## elemental sodium (Na) (Im3̄m, cubic)
AM05 results
C33: 8.4 GPa

## LaAuSb₂ (P4/nmm, tetragonal)
HSE06+D3 results
C33: 112 GPa
C44: 45.2 GPa
C66: 65.8 GPa